Computed values

We ran EAM (force field) on an AgAu8(110) slab (No. 139) (6.1-Å-thick slab) and found that its surface energy is 1.10 J/m². We ran HSE06 on an As2CdSr2(100) slab (No. 36) (8.8-Å-thick slab) and found that its electron affinity is 3.07 eV. When the neutral Cu self-interstitial in CuSe4Ta4Te4 (No. 119) (26-atom cell, μ_i = μ_i(pure element)) is calculated with PET-OMat-S (machine-learned potential), the defect formation energy is 0.39 eV. We ran SCAN+rVV10 on CoMgO3 (No. 148) and found that its largest spin moment on one atom is 0.599 μB.